When cubic perovskite PbSnO3 is calculated with GW (G0W0@r2SCAN), the photon energy at which the absorption coefficient reaches 10 μm⁻¹ is 4.636 eV, the reflectance at 589 nm is 15.51 %, the refractive index at 589 nm is 2.299, the extinction coefficient at 589 nm is 0.000, the refractive index at 193 nm is 2.073 and the extinction coefficient at 193 nm is 1.343.

When Mg2LuSbO6 (space group C2/m) is calculated with PBE0, the photon energy at which the absorption coefficient reaches 10 μm⁻¹ is 6.542 eV, the reflectance at 589 nm is 8.112 %, the refractive index at 589 nm is 1.796, the extinction coefficient at 589 nm is 0.000, the refractive index at 193 nm is 2.123 and the extinction coefficient at 193 nm is 0.138.

We ran DFT (r2SCAN) on InAl2GaAs2P2 (space group Cm) and found that its photon energy at which the absorption coefficient reaches 10 μm⁻¹ is 2.829 eV, its reflectance at 589 nm is 30.07 %, its refractive index at 589 nm is 3.426, its extinction coefficient at 589 nm is 0.072, its refractive index at 193 nm is 1.443 and its extinction coefficient at 193 nm is 2.719.

When andalusite (Al2SiO5) (under 16 GPa pressure) is calculated with evGW@r2SCAN, the photon energy at which the absorption coefficient reaches 10 μm⁻¹ is 10.61 eV, the reflectance at 589 nm is 4.500 %, the refractive index at 589 nm is 1.538, the extinction coefficient at 589 nm is 0.000, the refractive index at 193 nm is 1.606 and the extinction coefficient at 193 nm is 0.000. When Al2SiO5 (andalusite, Pnnm) at ambient pressure is measured, the refractive index is 1.64 (at 589 nm).